{"formula": "amorphous In-Zn oxide (In:Zn = 2:1)", "case": "In atom (bonded to 5 O; to 6 O without the defect; 2.48 Å from the defect) at an O vacancy holding one H (charge -1; as H on metal; the missing O was bonded to 3 In; nearest metals In at 1.7 Å, In at 2.3 Å, In at 2.5 Å, In at 3.0 Å and In at 3.0 Å)", "xc": "r2SCAN", "remark": "not checked against measurements; a learned potential made the glass; the structure isn't a minimum in HSE06; it may ionize in a larger cell; metals trap two of the electrons, and in HSE06 such forms are almost never as stable as charge +1; without the cell's charged background, about 0.2 eV higher per unit of positive charge; with the core hole its sign may differ", "In 1s binding energy shift in the initial-state approximation, relative to the In mean in the pristine film [eV]": 0.20, "In 1s binding energy shift in the initial-state approximation, relative to the same atom without the defect [eV]": 0.32}
{"formula": "Re", "sg": "P63/mmc", "case": "Sb migration by the vacancy mechanism, on Re's site, paired with a vacancy of Re", "xc": "r2SCAN", "remark": "not checked against measurements", "Em along [001] [eV]": 2.06, "upper bound on the migration barrier for three-dimensional diffusion [eV]": 2.09, "highest saddle-point energy for solute jumps, relative to the most stable solute–vacancy pair [eV]": 1.02, "solute–vacancy binding enthalpy at 0 K (positive when the pair is bound) [eV]": 0.62}